Calculated properties

compound, space group, theory, result
LaTiAs, P4/nmm, r²SCAN, unscreened plasma energy of free electrons 2.10 eV; least unscreened plasma energy over polarisations 1.60 eV; lowest plasmon 14.62 eV; sunlight absorbed by an opaque piece 52 %; daylight through a 10 nm film 36 %; width of hyperbolic range 0.00 eV
Pd5AuSb, P4/mmm, r²SCAN, unscreened plasma energy of free electrons 5.86 eV; least unscreened plasma energy over polarisations 5.59 eV; lowest plasmon 22.29 eV; plasmonic quality −ε1/ε2 at 633 nm 0.45; sunlight absorbed by an opaque piece 35 %; daylight through a 10 nm film 28 %
Ta2Cr3Cu, P63/mmc, r²SCAN, unscreened plasma energy of free electrons 3.54 eV; lowest plasmon 20.03 eV; sunlight absorbed by an opaque piece 37 %; daylight through a 10 nm film 14 %; mean interband ε2 from 800 to 2500 nm 49
Ta3Ir4Ga, Pmmm, r²SCAN, unscreened plasma energy of free electrons 5.99 eV; least unscreened plasma energy over polarisations 3.01 eV; lowest plasmon 15.39 eV; sunlight absorbed by an opaque piece 40 %; daylight through a 10 nm film 19 %; width of hyperbolic range 0.00 eV